Computed values

r2SCAN meta-GGA predicts that monetite (CaHPO4) [P1, No. 1] has an avg. Bader vol. (Ca) of 12.0 Å3, an avg. Bader vol. (H) of 1.2 Å3, an avg. Bader vol. (P) of 2.8 Å3 and an avg. Bader vol. (O) of 15.3 Å3.
r2SCAN meta-GGA gives AlPd8Fe2 [C2/m, No. 12] an avg. Bader vol. (Fe) of 10.6 Å3, an avg. Bader vol. (Pd) of 16.3 Å3 and an avg. Bader vol. (Al) of 7.2 Å3.
r2SCAN meta-GGA gives Al3InN4 [Cm, No. 8] an avg. Bader vol. (In) of 13.7 Å3, an avg. Bader vol. (Al) of 4.0 Å3 and an avg. Bader vol. (N) of 16.8 Å3.
r²SCAN+U predicts that W3VCs2O12 [R-3m, No. 166] has an avg. Bader vol. (Cs) of 35.3 Å3, an avg. Bader vol. (V) of 6.7 Å3, an avg. Bader vol. (W) of 8.5 Å3 and an avg. Bader vol. (O) of 13.8 Å3.
r2SCAN meta-GGA predicts that SrFe5As3 [Cmcm] has an avg. Bader vol. (Sr) of 18.6 Å3, an avg. Bader vol. (Fe) of 12.7 Å3 and an avg. Bader vol. (As) of 22.6 Å3.
r²SCAN+rVV10 predicts that YbRb2I4 [I4/mmm, No. 139] has an avg. Bader vol. (Rb) of 32.9 Å3, an avg. Bader vol. (Yb) of 17.1 Å3 and an avg. Bader vol. (I) of 57.1 Å3.
r²SCAN+U gives VZnMg6O8 [P4/mmm, No. 123] an avg. Bader vol. (Mg) of 4.5 Å3, an avg. Bader vol. (Zn) of 8.3 Å3, an avg. Bader vol. (V) of 9.3 Å3 and an avg. Bader vol. (O) of 13.4 Å3.
r2SCAN meta-GGA predicts that Nb6FeRu [I4/mmm] has an avg. Bader vol. (Nb) of 16.4 Å3, an avg. Bader vol. (Fe) of 15.0 Å3 and an avg. Bader vol. (Ru) of 20.2 Å3.
r²SCAN+U gives FrCo3O6 [C2/m] an avg. Bader vol. (Fr) of 43.8 Å3, an avg. Bader vol. (Co) of 6.9 Å3 and an avg. Bader vol. (O) of 12.9 Å3.
r2SCAN meta-GGA gives Ni5Zr3 [Cmcm, No. 63] an avg. Bader vol. (Zr) of 13.7 Å3 and an avg. Bader vol. (Ni) of 15.4 Å3.
r2SCAN meta-GGA gives Ga3Ag6La2 [P-62m, No. 189] an avg. Bader vol. (La) of 23.6 Å3, an avg. Bader vol. (Ag) of 21.7 Å3 and an avg. Bader vol. (Ga) of 19.4 Å3.
r2SCAN meta-GGA predicts that Ac2YLaO6 [P2_1/c, No. 14] has an avg. Bader vol. (La) of 18.2 Å3, an avg. Bader vol. (Y) of 12.4 Å3, an avg. Bader vol. (Ac) of 22.5 Å3 and an avg. Bader vol. (O) of 15.8 Å3.
r2SCAN meta-GGA predicts that Pb2O3 [Pnma, No. 62] has an avg. Bader vol. (Pb) of 17.1 Å3 and an avg. Bader vol. (O) of 13.6 Å3.
r2SCAN meta-GGA predicts that Sn2Mg5Ba [Immm, No. 71] has an avg. Bader vol. (Ba) of 31.3 Å3, an avg. Bader vol. (Mg) of 13.2 Å3 and an avg. Bader vol. (Sn) of 58.2 Å3.
r2SCAN meta-GGA predicts that CuHf2Sb3 [P-4m2, No. 115] has an avg. Bader vol. (Hf) of 15.2 Å3, an avg. Bader vol. (Cu) of 16.1 Å3 and an avg. Bader vol. (Sb) of 27.9 Å3.
r2SCAN meta-GGA predicts that FeMnV2 [P4/mmm, No. 123] has an avg. Bader vol. (V) of 11.4 Å3, an avg. Bader vol. (Mn) of 14.8 Å3 and an avg. Bader vol. (Fe) of 15.4 Å3.
r2SCAN meta-GGA gives CaBaB12 [Fm-3m, No. 225] an avg. Bader vol. (Ba) of 21.3 Å3, an avg. Bader vol. (Ca) of 13.6 Å3 and an avg. Bader vol. (B) of 9.5 Å3.
r2SCAN meta-GGA gives Ca2MgPd [P4/mmm] an avg. Bader vol. (Ca) of 15.8 Å3, an avg. Bader vol. (Mg) of 38.2 Å3 and an avg. Bader vol. (Pd) of 35.3 Å3.
r2SCAN meta-GGA predicts that ZnAu3Sc4 [R-3m, No. 166] has an avg. Bader vol. (Sc) of 11.3 Å3, an avg. Bader vol. (Au) of 29.2 Å3 and an avg. Bader vol. (Zn) of 21.0 Å3.
r²SCAN+rVV10 gives TiSc3Rb3Se8 [R-3m, No. 166] an avg. Bader vol. (Rb) of 27.6 Å3, an avg. Bader vol. (Sc) of 10.7 Å3, an avg. Bader vol. (Ti) of 10.0 Å3 and an avg. Bader vol. (Se) of 35.1 Å3.
r2SCAN meta-GGA predicts that Na3PdRh3S8 [R-3m] has an avg. Bader vol. (Na) of 9.3 Å3, an avg. Bader vol. (Pd) of 14.2 Å3, an avg. Bader vol. (Rh) of 14.2 Å3 and an avg. Bader vol. (S) of 24.6 Å3.
r²SCAN+rVV10 predicts that CdAg2GeTe2Se2 [C2, No. 5] has an avg. Bader vol. (Ag) of 24.0 Å3, an avg. Bader vol. (Cd) of 23.6 Å3, an avg. Bader vol. (Ge) of 18.5 Å3, an avg. Bader vol. (Te) of 38.3 Å3 and an avg. Bader vol. (Se) of 30.8 Å3.
r2SCAN meta-GGA gives Bi2AgF11 [Ibam, No. 72] an avg. Bader vol. (Ag) of 16.0 Å3, an avg. Bader vol. (Bi) of 12.0 Å3 and an avg. Bader vol. (F) of 14.9 Å3.
r²SCAN+rVV10 gives CrCuBaTe3 [Cmcm, No. 63] an avg. Bader vol. (Ba) of 27.1 Å3, an avg. Bader vol. (Cu) of 14.8 Å3, an avg. Bader vol. (Cr) of 13.1 Å3 and an avg. Bader vol. (Te) of 36.3 Å3.
r2SCAN meta-GGA predicts that Zr4Zn3 [I4/mmm] has an avg. Bader vol. (Zr) of 19.7 Å3 and an avg. Bader vol. (Zn) of 18.9 Å3.
r²SCAN+rVV10 predicts that C15H15N3O5Zn [P-1] has an avg. Bader vol. (N) of 13.0 Å3, an avg. Bader vol. (H) of 5.8 Å3, an avg. Bader vol. (Zn) of 10.2 Å3, an avg. Bader vol. (C) of 9.0 Å3 and an avg. Bader vol. (O) of 16.3 Å3.
r²SCAN+U predicts that ScCoO3 perovskite has an avg. Bader vol. (Co) of 7.0 Å3, an avg. Bader vol. (Sc) of 8.1 Å3 and an avg. Bader vol. (O) of 10.4 Å3.
r2SCAN meta-GGA gives PdFeSb6 [C2/m, No. 12] an avg. Bader vol. (Fe) of 13.5 Å3, an avg. Bader vol. (Pd) of 20.1 Å3 and an avg. Bader vol. (Sb) of 27.1 Å3.
r2SCAN meta-GGA predicts that Sc2Ti2C3 [C2/m] has an avg. Bader vol. (Sc) of 11.2 Å3, an avg. Bader vol. (Ti) of 9.7 Å3 and an avg. Bader vol. (C) of 15.2 Å3.
r2SCAN meta-GGA gives ZrSiAs2 [Pm, No. 6] an avg. Bader vol. (Zr) of 13.9 Å3, an avg. Bader vol. (Si) of 14.4 Å3 and an avg. Bader vol. (As) of 23.2 Å3.
r2SCAN meta-GGA predicts that Ga2ZnPd2Sc [P-3m1, No. 164] has an avg. Bader vol. (Sc) of 11.2 Å3, an avg. Bader vol. (Pd) of 20.1 Å3, an avg. Bader vol. (Zn) of 13.3 Å3 and an avg. Bader vol. (Ga) of 15.7 Å3.
r2SCAN meta-GGA predicts that CeAgVO5 [C2/c] has an avg. Bader vol. (Ag) of 22.8 Å3, an avg. Bader vol. (Ce) of 16.1 Å3, an avg. Bader vol. (V) of 7.7 Å3 and an avg. Bader vol. (O) of 17.3 Å3.